Calculated properties

compound, symmetry, case, theory, remark, result
cubic Fe₃Ge, Pm-3n, -, DFT-HSE06, -, energy of formation -0.12 eV per atom
rhombohedral Hg₃Cd₄S₆Se, R3m, at 1 GPa, DFT-r2SCAN, -, volume 25.7 Å³ per atom
tetragonal AlBAs₂, P-4m2, +1.5% biaxial strain in the (001) plane, DFT-HSE06, -, "calculated smallest direct gap 1.175 eV; energy relative to the unstrained cell 4.591 meV/atom; mean in-plane stress, positive in tension 2.673 GPa"
monoclinic SnInAg₁₀, C2/m, -, DFT-HSE06, -, volume 18.5 Å³ per atom
IrPtSi, F-43m, -, DFT (LDA), -, density of states within about 0.2 eV of the Fermi level 0.281 states/eV per atom; mean Fermi velocity 10.98 10⁵ m/s; shear modulus (Hill average) 101.8 GPa; Young's modulus (Hill average) 271.7 GPa; elastic constant C11 508.7 GPa; elastic constant C12 156.7 GPa
KGaGe, P63/mmc, -, PET-MAD-S 1.6+D3(BJ) (machine-learned potential), -, energy of formation -0.29 eV per atom
MgZrSe2, P63/mmc, -, GW (G0W0 from r²SCAN), -, calculated smallest direct gap 1.285 eV
orthorhombic SnMn₂Te₄, Cmmm, -, DFT-r2SCAN, not the ground state, density of states within about 0.2 eV of the Fermi level 0.278 states/eV per atom; largest spin moment on one atom 4.445 μB